We ran MACE-MPA-0 (machine-learned potential) on La3YO8 (#8) and found that its bulk modulus is 132 GPa.
We ran HSE on MgZnSn2As4 (#82) and found that its energy of formation is -0.3 eV/atom.
When MgLa3Y2 (#123) (+1.5% [110] uniaxial strain, lateral dimensions fixed) is calculated with optB88-vdW, the density of states within about 0.2 eV of the Fermi level is 1.480 states/eV per atom, the energy relative to the unstrained cell is 1.258 meV/atom and the uniaxial stress, positive in tension is 0.791 GPa.
When Be2ZnCdS4 (#6) is calculated with GGA-PBEsol, the elastic Debye temperature is 408.5 K.
We ran r2SCAN+D3(BJ) on NiAgC4N4 (#63) and found that its calculated band gap is 0.4 eV.
We ran rVV10 on TaWCSe2 (P3m1) and found that its elastic constant C33 is 76.23 GPa, its elastic constant C44 is 20.47 GPa and its Poisson's ratio (Hill average) is 0.256.
We ran GGA-PBEsol on Rb2PBr5 (#107) and found that its elastic constant C33 is 18.23 GPa, its elastic constant C44 is 8.23 GPa, its Poisson's ratio (Hill average) is 0.260, its longitudinal speed of sound in a polycrystal is 2.371 km/s, its transverse speed of sound in a polycrystal is 1.350 km/s and its elastic Debye temperature is 137.3 K.
We ran GGA-PBEsol on LaNiSi (#43) and found that its density of states within about 0.4 eV of the Fermi level is 0.789 states/eV per atom.
When tantalum monosulfide (#166) is calculated with r²SCAN, the volume is 16 Å³/atom.
When TiZr2Al (I4/mmm) is calculated with GGA-PBEsol, the energy of formation is -0.2 eV/atom.
We ran HSE on TaNb5S6 (#162) (biaxial ε∥ = +2%, (0001) plane) and found that its density of states within about 0.4 eV of the Fermi level is 0.502 states/eV per atom and its mean in-plane stress, positive in tension is 6.331 GPa.
When Sc4Nb3VSi4 (#121) is calculated with GGA-PBEsol, the energy of formation is -0.7 eV/atom.
When In2Al2N3As (Pm) is calculated with r²SCAN, the lattice constant a is 5.904 Å, the lattice constant b is 3.368 Å, the lattice constant c is 6.173 Å, the density is 5.426 g/cm³, the mean distance to the nearest neighbour is 2.052 Å and the β of the conventional cell is 92.95 °.
We ran r²SCAN on Ba2InBiO6 (R-3) (remark: doubtful: the cell is unstable against strain in DFT) and found that its elastic constant C11 is 161.3 GPa, its elastic constant C12 is 150.7 GPa, its elastic constant C13 is 80.23 GPa, its elastic constant C33 is 221.0 GPa and its elastic constant C44 is 32.67 GPa.
We ran HSE on NiAs-type magnesium selenide and found that its calculated band gap is 3.4 eV. Experimentally, MgSe (zinc blende, F-43m) has a band gap of 4.05 eV (300 K).
We ran HSE on ZrNiP (#187) and found that its density of states within about 0.2 eV of the Fermi level is 0.469 states/eV per atom and its mean Fermi velocity is 4.843 10⁵ m/s.